DFT results

| compound | symmetry | method | remark | enthalpy of formation [eV/atom] |
|---|---|---|---|---|
| ReWMo₂P₄As₄ | #1 | SCAN | doubtful: it includes the strain energy of another functional's geometry | -0.2 |
| ordered Ta₀.₅Nb₀.₅Ru | #123 | PBE | - | -0.3 |
| ordered Si₀.₅Ge₀.₅ | #51 | PET-OMAD-S (machine-learned potential) | - | 0.0 |
| TaWO4 | Pmmm | LDA | - | -2.8 |
| ordered Ta₀.₅Nb₀.₅Al₃ | #12 | PBE | - | -0.4 |
| ordered Ge₀.₆Si₀.₄ | #8 | PBE+D3(BJ) | doubtful: it includes the strain energy of another functional's geometry | 0.0 |
| Al₅InSb₆ | #157 | LDA | - | -0.1 |
| KInS2 | R-3m | PET-MAD-S 1.6 (machine-learned potential) | - | -1.2 |